| compound | space group | system | method | remark | result |
|---|---|---|---|---|---|
| *SiH(CH3)3 → *Si(CH3)3 + *H on Mo(110) predosed with iodine to 5.3 atoms nm⁻² | - | in-plane cell area 1.12 nm² | rev-vdW-DF2 | this method missed its lab check on clean surfaces' barriers | activation barrier from the adsorbed reactant 0.58 eV |
| NH3* → NH2* + H* on the Al-terminated D0₂₃ ZrAl3(110) surface | - | - | rev-vdW-DF2 | this method missed its lab check | activation barrier from the adsorbed reactant 1.04 eV; energy of the transition state relative to the gas-phase reactant 0.11 eV |
| the gas-phase dissociation CoCp(CO)(NMe3)⁻ (in loosely held pieces) → CoCp(CO)⁻ + NMe3 | - | - | ωB97M-V//ωB97X-D3(BJ) | not checked against measurements; spin-contaminated | dissociation energy at 0 K 0.25 eV |
| α-Al2O3(0001) (hydroxylated, bridging OH: 15.3 nm⁻²) | - | band of the C-O stretch of CO bonded to Ru (the lower in wavenumber of 2 such; one mode per cell) at the reacting site after the step Ru(chd)(CO)3 → Ru(chd)(CO)2* + CO (chd = 1,3-cyclohexadiene), in-plane cell area of 1.4 nm² | rev-vdW-DF2 | not checked against measurements; the product may have lower forms | infrared intensity (per cell, field normal to the surface) 9.0 km/mol |
| unpassivated Ge(100) reconstructed into asymmetric dimers with p(2×2) periodicity | - | band of the C-C stretch of CH3 bonded to C (mixed with the N-C stretch of CH3 bonded to N; the 2nd highest in wavenumber of 3 such; 2 modes per cell) at the reacting site after the step Hf(NEtMe)4 → Hf(NEtMe)3* + NEtMe*, in-plane cell area of 1.3 nm² | rev-vdW-DF2 | not checked against measurements; the product may have lower forms | infrared intensity (per cell, field normal to the surface) 26 km/mol |
| m-phase HfO2(001) on an amorphous SiO2 layer | - | O atom (bonded to 1 Si at 1.64 Å and 2 Hf at 2.17 to 2.27 Å; 2.1 Å from the defect's centre; 0.1 Å into the monoclinic HfO2 from the interface) at an O vacancy (charge +2; 0.7 Å into the monoclinic HfO2 from the interface) in a stack | PBEsol ΔSCF on HSE06 geometries | atoms' shifts narrowly missed their lab check; one small model of the interface | core-level O 1s binding-energy shift (relative to the same atom without the defect) 1.24 eV; initial-state part of the O 1s shift (relative to the same atom without the defect) 1.35 eV; final-state (screening) part of the O 1s shift (relative to the same atom without the defect) -0.11 eV |
| hydroxylated (111) surface of bixbyite-type In2O3, bearing 3.4 bridging OH groups per square nanometre | - | reaction O-In(acac)2* + H2O → O-In(OH)(acac)* + Hacac (co-reactant's ligand exchange; following O-H* + In(acac)3 → O-In(acac)2* + Hacac; the grafted In is bonded to one O and one OH of the surface), A = 1.78 nm² per surface cell | r2SCAN+rVV10 | not checked against measurements | adsorption energy before reaction (negative if bound) -1.31 eV; reaction energy (from the separated reactants to the separated products) 1.27 eV; reaction energy (from the separated reactants to the separated products, at the best site found) 1.05 eV; reaction energy (from the separated reactants to the adsorbed products, before desorption) -0.25 eV; desorption energy of the gaseous product 1.52 eV |
| indium zinc oxide (amorphous, 5 In per 1 Zn) | - | O atom (bonded to 4 In; 3.84 Å from the defect) at an O vacancy with one H 4.1 Å away (charge +1; as H on metal; the missing O was bonded to 4 In; the metals nearest to the vacant site are In at 2.2 Å, In at 2.3 Å, In at 2.5 Å, In at 2.7 Å and Zn at 2.9 Å) | r²SCAN | such values missed their lab check; a learned potential made the glass | quadrupole coupling C_Q of ¹⁷O 2.30 MHz; field-gradient asymmetry η 0.55 |
| amorphous In-Ga-Zn oxide (In:Ga:Zn = 1:4:1) | - | O atom (neighbours Ga at 1.85 Å (which has 4 O), Ga at 1.94 Å (4 O), In at 2.14 Å (5 O)), defect-free, quenched sample 6 | r²SCAN | not checked against measurements; a learned potential made the glass | initial-state O 1s binding-energy shift (relative to its element's mean in the defect-free film) 0.88 eV |
| RhAl | Pm-3m | Fe migration by the vacancy mechanism, on Rh's site, paired with a vacancy of Rh | RPBE on r2SCAN geometries | not checked against measurements; an upper bound; activation energies built on it missed their lab check | migration barrier (in all three dimensions) 3.43 eV; top of the highest hop in which the guest moves (above the lowest guest-vacancy pair) 3.24 eV |
| unterminated a-InGaZnO4 slab | - | etch step (*Br)(*OH)GaBr2 → the surface without it + GaBr3(g) (GaBr3 leaving; once the site has reacted with 3 HBr), Ga site with initial bond lengths Ga-O 1.93 Å and Ga-Br 2.28, 2.28, 2.39 Å, breaking the 1.93 Å bond, 1.16 nm² cell | HSE06-D3(BJ)//r2SCAN+rVV10 | not checked against measurements; it's only for a move to another site; one patch of a glass that a learned potential made | reaction energy (to the adsorbed products, before desorption) 0.01 eV |
| monoclinic HfO2(-111) hydroxylated to 2.3 terminal OH/nm² and 2.3 bridging OH/nm² | - | reaction O-H* + O-Mg(OH)* → (O)2Mg* + H2O (condensation; following O-H* + MgCp2 → O-Mg(C5H5)* + CpH and then O-Mg(C5H5)* + H2O → O-Mg(OH)* + CpH; the grafted Mg is bonded to two O and one OH of the surface), in-plane supercell area of 1.31 nm² | transition-state theory on RPBE//r2SCAN+rVV10 | not checked against measurements; the products lie above the transition state | log10 of the rate constant of crossing the barrier in s⁻¹ (100 °C) 1.0; log10 of the rate constant of crossing the barrier in s⁻¹ (200 °C) 3.6; log10 of the rate constant of crossing the barrier in s⁻¹ (300 °C) 5.4; log10 of the rate constant of crossing the barrier in s⁻¹ (400 °C) 6.6 |
| cyclo[C(CH2CH3)(SiCl)CHCHCHCH] adsorbed on Co/Si-terminated CoSi2(110) | - | - | rev-vdW-DF2 | this method missed its lab check | formation energy (against CH4(g), SiH4(g), HCl(g) and H2(g)) 4.65 eV |
| α-cristobalite SiO2(101) with a single-silanol density of 4.9 nm⁻² | - | band of the O-H stretch of weakly hydrogen-bonded OH bonded to Si (mixed with the O-H stretch of OH bonded to Si; one mode per cell) at the reacting site after the step B-O-H* + HfCl4 → B-O-HfCl3* + HCl (earlier: BCl3 binds at O-H and loses Cl as HCl, then H2O replaces the grafted group's Cl with OH, releasing HCl (twice)), in-plane cell area of 1.6 nm² | rev-vdW-DF2 | the product may have lower forms | mean length of the stretching bonds 0.976 Å |
| surface reaction Si2Cl6(ads) → SiCl2SiCl3(ads) + Cl(ads) on Co/Si-terminated CoSi(100) with 13.7 Si adatoms per nm² | - | in-plane cell area 1.17 nm² | RPBE//rev-vdW-DF2 | it binds differently on the clean surface | energy of the transition state less that on the clean surface, both relative to the gas 1.09 eV |
| beryllium-doped 4H-SiC (P6_3mc) containing 3.0×10²¹ cm⁻³ of substitutional Be_C (6.25% of that sublattice) | - | dopants: neutral and periodic, site: quasi-cubic, neighbors: 4 Si, lattice: undoped r2SCAN, site symmetry: 3m, SOC: off | r²SCAN | not checked against measurements | calculated band gap of the undoped host 2.605 eV |
| α-AlF3(01-12) at its sixfold-coordinated site | - | reaction Al(CF3COO)2* + F* + CF3COOH(g) → Al(CF3COO)3* + HF(g) at a top Al atom (originally bonded to 6 F), surface area of 1.92 nm² per cell | rev-vdW-DF2//r2SCAN+rVV10 | not checked against measurements; a state may be metastable | reaction energy of the ligand's uptake 0.97 eV |
| yttrium platinum germanide (YPtGe2) | Immm | r2SCAN-relaxed structure, a < b < c | PBEsol + Boltzmann transport with a constant relaxation time | the same calculation in r2SCAN missed its lab check on Hall coefficients for a constant mean free path; so anisotropic that a polycrystal's value can lie far from the mean | ordinary weak-field Hall coefficient at 295 K (negative if electron-like) (field along a) 8.31 ×10⁻¹⁰ m³/C; ordinary weak-field Hall coefficient at 295 K (negative if electron-like) (field along b) 2.46 ×10⁻¹⁰ m³/C; ordinary weak-field Hall coefficient at 295 K (negative if electron-like) (field along c) 7.79 ×10⁻¹⁰ m³/C; ordinary weak-field Hall coefficient at 295 K (negative if electron-like) (averaged over directions) 6.18 ×10⁻¹⁰ m³/C |
| a-Al2O3/a-InGaZnO4 stack | - | O atom (bonded to 1 Fe at 1.81 Å, 1 Al at 1.88 Å and 1 Ga at 2.08 Å; bonded to the added Fe; 0.7 Å into the amorphous InGaZnO4 from the interface) at Fe on Ga's site with added H (charge +1; spin moment 5 μB; 1.6 Å into the amorphous InGaZnO4 from the interface) in a stack | HSE06 | one small model of the interface | intrinsic-atomic-orbital (IAO) charge of O (ground state) -0.93 e |
| indium gallium oxide (amorphous, 3 In per 1 Ga) | - | O atom (bonded to 4 In at 2.10 to 2.38 Å), undefected host, quenched structure no. 5 | LAK on r2SCAN geometries | such values missed their lab check; a learned potential made the glass | quadrupole coupling C_Q of ¹⁷O -2.86 MHz |
| Ge (Fd-3m) substitutionally doped with 1.4×10²¹ cm⁻³ V (3.12 at.%) | - | neutral dopants in a periodic supercell, undoped r2SCAN lattice parameters, without SOC, CBM taken at L | LAK on r2SCAN geometries | not checked against measurements | Fermi level below the valence band edge (undoped host with as many holes in jellium) 0.484 eV |
| thermal ALD of ScSi on Sc/Si-terminated ScSi(010) (axes c < a < b) from ScCp3, then SiHCl3, then H2 | - | doses: 10 Pa for 2 s then 100 Pa for 10 s then 100 Pa for 10 s, with 5 s purges | a mean-field microkinetic model on rev-vdW-DF2 (worse than guessing on published processes) | this model missed its lab check; the model has no silicide that is richer in Si; the precursor already loosens a ligand as it lands; the model has no sink for the precursor's carbon, so any that stays limits growth; some by-products' volatility is assumed; no growth of ScSi, with solid ScCl3 favoured; that may be false, as this functional puts deposition too far uphill | net Sc growth per cycle (100 °C) 0.00 atoms/nm² |
| perovskite BaTiO3 with 1 Zn for Ti and 2 La for Ba in 8 formula units | - | lowest arrangement found, stress-free, space group Cm | r2SCAN+rVV10 | not checked against measurements | share of O in the valence band edge 0.77; share of Zn in the valence band edge 0.17; share of Ti in the valence band edge 0.05; share of Ti in the conduction band edge 0.91; share of O in the conduction band edge 0.07 |
| C on N's site with added H near the interface of pseudomorphic Al0.25Ga0.75N on GaN(0001) | - | 4.2 Å deep in GaN, interface 1, Ga-face (0001) GaN/Al0.25Ga0.75N | HSE06 | one site in one model; not checked against measurements | binding energy (positive if bound) relative to a free H atom (charge 0 before and after) 3.37 eV; binding energy (positive if bound) relative to a free H atom (Fermi level at the VBM of GaN) 3.21 eV; binding energy (positive if bound) relative to a free H atom (Fermi level at mid-gap of GaN) 2.54 eV; binding energy (positive if bound) relative to a free H atom (Fermi level at the CBM of GaN) 0.94 eV |